PET-MAD-S 1.6 (machine-learned potential) gives B1 InSe a VRH shear modulus G of 21.88 GPa, a VRH Young's modulus of 57.57 GPa, an elastic constant C11 of 86.74 GPa, an elastic constant C12 of 34.55 GPa, an elastic constant C44 of 19.45 GPa and a Poisson's ratio (Voigt–Reuss–Hill average) of 0.315.

rigid-ion Morse (force field) gives SnGeSi4O12 in C2 a VRH shear modulus G of 22.03 GPa, a VRH Young's modulus of 51.75 GPa, a max. Γ phonon freq. (computed cell) of 1063 cm^-1, a Poisson's ratio (Voigt–Reuss–Hill average) of 0.174, a longitudinal sound velocity vl (polycrystalline) of 4.157 km/s and a speed of sound (shear waves, polycrystal) of 2.611 km/s.

PET-OMat-S+D3(BJ) (machine-learned potential) gives ordered MoS1.75Se0.25 in P3m1 a VRH shear modulus G of 36.02 GPa, a VRH Young's modulus of 89.74 GPa, an elastic constant C11 of 207.0 GPa, an elastic constant C12 of 54.17 GPa, an elastic constant C13 of 12.29 GPa and an elastic constant C33 of 61.87 GPa.

PET-MAD-S 1.6 (machine-learned potential) predicts that V3Si4As2 in C222 has a VRH shear modulus G of 116.6 GPa and a VRH Young's modulus of 280.3 GPa.

When BaTiO3 (Pm-3m) is measured, the Young's modulus is 120 GPa (cubic, ceramic, above Tc). When BaTiO3 (P4mm) is measured, the Poisson's ratio is 0.3 (ceramic, poled, 5.55 g/cm3), the longitudinal speed of sound is 5.47 km/s (thickness mode of piezoelectric plate) and the transverse speed of sound is 3160 m/s, or 3.16 km/s (298 K, poled ceramic, constant D). When BaTiO3 (tetragonal, P4mm) is measured, the shear modulus is 67 GPa (293 K, polycrystal average from single-crystal data). rigid-ion Morse (force field) gives cubic BaTiO3 in Pm-3m a VRH shear modulus G of 87.75 GPa, a VRH Young's modulus of 223.2 GPa, a Poisson's ratio (Voigt–Reuss–Hill average) of 0.272, a longitudinal sound velocity vl (polycrystalline) of 6.807 km/s, a speed of sound (shear waves, polycrystal) of 3.812 km/s and a Debye temperature derived from elastic moduli of 539.7 K.

PET-MAD-S 1.6 (machine-learned potential) gives ordered K0.5Na0.5Au2 in P6_3mc a VRH shear modulus G of 24.84 GPa, a VRH Young's modulus of 66.49 GPa, a max. Γ phonon freq. (computed cell) of 172.0 cm^-1, an E_mix (ref. KAu2 and NaAu2, both P63/mmc) of 13.59 meV per atom, a Poisson's ratio (Voigt–Reuss–Hill average) of 0.339 and a longitudinal sound velocity vl (polycrystalline) of 3.060 km/s.

DFT (PBE) predicts that HfZrSiGeO8 in P2 has a VRH shear modulus G of 62.50 GPa, a VRH Young's modulus of 167.9 GPa, a max. Γ phonon freq. (computed cell) of 837.6 cm^-1 and an E_mix (ref. HfZrSi2O8 and HfZrGe2O8, both C222) of 3.355 meV per atom.

DFT (PBE) predicts that Ti2PtPdSi2 in Pmn2_1 has a VRH shear modulus G of 92.02 GPa, a VRH Young's modulus of 235.4 GPa, a Poisson's ratio (Voigt–Reuss–Hill average) of 0.279, a longitudinal sound velocity vl (polycrystalline) of 5.981 km/s, a speed of sound (shear waves, polycrystal) of 3.311 km/s and a Debye temperature derived from elastic moduli of 445.8 K.

PET-OMat-S (machine-learned potential) predicts that chalcopyrite MgSiAs2 in I-42d has a VRH shear modulus G of 29.02 GPa, a VRH Young's modulus of 74.53 GPa, an elastic constant C11 of 91.97 GPa, an elastic constant C12 of 41.68 GPa, an elastic constant C13 of 45.89 GPa and an elastic constant C33 of 70.39 GPa.

MACE-MPA-0 (machine-learned potential) gives InAlO3 in R-3c a VRH shear modulus G of 49.70 GPa, a VRH Young's modulus of 136.2 GPa, an elastic constant C11 of 288.1 GPa, an elastic constant C12 of 233.4 GPa, an elastic constant C13 of 80.19 GPa and an elastic constant C33 of 262.4 GPa.

MACE-MPA-0 (machine-learned potential) predicts that ordered AlP0.2As0.8 in R3m has a VRH shear modulus G of 36.65 GPa, a VRH Young's modulus of 96.42 GPa, an elastic constant C11 of 144.4 GPa, an elastic constant C12 of 62.76 GPa, an elastic constant C13 of 53.74 GPa and an elastic constant C33 of 153.8 GPa.

DFT (PBEsol) predicts that Zr3Ge3N8 in R-3m has a VRH shear modulus G of 75.95 GPa, a VRH Young's modulus of 202.9 GPa, an elastic constant C11 of 318.5 GPa and an elastic constant C12 of 152.0 GPa.